Simulation summary

When a free-standing 2D crystal of SSe10Sn6Te is calculated with PBEsol+D3(BJ) (remark: doubtful), the CBM depth below vacuum is 5.3 eV.
When a (010) slab of As2OSi2 (Cmc2_1, #36) (12.6 Å film) is calculated with HSE06@PBE, the CBM depth below vacuum is 4.2 eV.
When a (100) slab of BaGeLi2S4 (I-42m, #121) (10.0 Å film) is calculated with DFT (PBE), the CBM depth below vacuum is 3.9 eV.
When the (11-20) surface of CdHgTe2 (R3m) (7.1 Å film) is calculated with rSCAN, the CBM depth below vacuum is 4.1 eV.
When a free-standing 2D crystal of O4Pb3Sn (Pm, #6) (2 layers) is calculated with DFT (r2SCAN) (remark: doubtful), the CBM depth below vacuum is 3.3 eV.
When a (110) slab of β-silicon carbide (7.7 Å film, hydrogen-capped) is calculated with DFT (PBE), the CBM depth below vacuum is 2.9 eV.
We ran DFT (PBE) on the (100) surface of ScInN2 (C2/m) (20.6 Å film) and found that its CBM depth below vacuum is 2.6 eV.
When SnO2 (P42/mnm) is measured, the electron affinity is 4.8 eV. When the (100) surface of rutile SnO2 (P42/mnm) (11.9 Å film) is calculated with DFT (r2SCAN), the CBM depth below vacuum is 6.5 eV.
We ran DFT (r2SCAN) on a free-standing 2D crystal of GaInSe2 (remark: doubtful) and found that its CBM depth below vacuum is 4.3 eV.
As measured, NaCl (Fm-3m) has an electron affinity of 0.5 eV (single crystal, from Ag vacuum threshold minus Ag contact barrier, internal photoemission threshold). We ran DFT (PBE) on a (110) slab of rock-salt sodium chloride (9.9 Å film) and found that its CBM depth below vacuum is 1.9 eV.
We ran RPBE on a (11-20) slab of C2SiTi (P3m1, #156) (9.7 Å film) and found that its CBM depth below vacuum is 3.1 eV.
When a free-standing 2D crystal of GaInSSe (P3m1, #156) (4 layers) is calculated with HSE06@PBE (remark: doubtful), the CBM depth below vacuum is 3.9 eV.
When a free-standing 2D crystal of Ga2SSe is calculated with hybrid DFT (HSE06) (remark: doubtful), the CBM depth below vacuum is 3.2 eV.
When a (11-20) slab of CdPbTe2 (R-3m, #166) (6.6 Å film) is calculated with DFT (PBEsol), the CBM depth below vacuum is 4.6 eV.
We ran PBE0@PBE on a free-standing 2D crystal of Ge3I8Sn (R-3m, #166) (1 layer) and found that its CBM depth below vacuum is 3.2 eV.
We ran DFT (PBEsol) on the (110) surface of zinc-blende CuCl (F-43m) (5.6 Å film) and found that its CBM depth below vacuum is 3.9 eV.
We ran DFT (PBE) on the (110) surface of zinc-blende SiGe (F-43m) (11.9 Å film, hydrogen-capped) and found that its CBM depth below vacuum is 3.5 eV.
We ran DFT (PBE) on a (11-20) slab of As3GaIn2 (P3m1, #156) (4.3 Å film) and found that its CBM depth below vacuum is 3.7 eV.
We ran DFT (PBEsol) on a (010) slab of beta-cesium chromium trichloride (7.1 Å film) (remark: not the ground state) and found that its CBM depth below vacuum is 3.4 eV.
When a free-standing 2D crystal of AsClTi (P3m1, #156) (2 layers) is calculated with r2SCAN+rVV10 (remark: doubtful), the CBM depth below vacuum is 4.4 eV.
When a (100) slab of Mg4O5Zn (C2/m, #12) (8.6 Å film) is calculated with DFT-LDA, the CBM depth below vacuum is 4.7 eV.
We ran DFT (r2SCAN) on the (11-20) surface of Sn4PbS3Te2 (R3m) (4.3 Å film) and found that its CBM depth below vacuum is 3.4 eV.
We ran DFT (r2SCAN) on a (100) slab of zirconium germanate (C2/m, #12) (11.2 Å film) and found that its CBM depth below vacuum is 2.9 eV.
We ran DFT (r2SCAN) on a (001) slab of diamond-cubic germanium (4.3 Å film, hydrogen-capped) and found that its CBM depth below vacuum is 3.0 eV.